Simulation summary

Calculations on V-doped InGaZnO4 (R3m, 11.1% of Ga sites substituted, 1.4×10²¹ cm⁻³) (non-SOC calculation, crystal with distinct Ga and Zn layers, ordered array of charge-neutral dopants, local symmetry Cs, undoped lattice constants from r2SCAN) with HSE06 on r2SCAN geometries (remark: not checked against measurements; another form is close in energy, and other methods may prefer it) yield a mean energy of the minority-spin V d level in the conduction band relative to the VBM of 6.08 eV, a bottom of the minority-spin V d level in the conduction band above the valence band edge of 5.97 eV, a minority-spin V d CB-resonance top, E − E_VBM of 6.33 eV, an occupancy of the minority-spin V d level in the conduction band of 0.0 % and a V projection of the minority-spin V d-like band in the CB of 67 %.